DFT results

monoclinic Lu2Si2Se7 [C2/m] was studied in r2SCAN meta-GGA, where its electron effective mass equals 0.31 m₀.